1. Bi at the Σ7 (321)[-111] symmetric tilt grain boundary in fcc Cu, one solute atom per 0.96 nm²: PBEsol (remark: only its sign in r2SCAN was checked against measurements) solute-induced change in the work of separation per solute atom in the Rice-Wang model, lowest-energy site on either fracture surface (negative = embrittling) -1.82 eV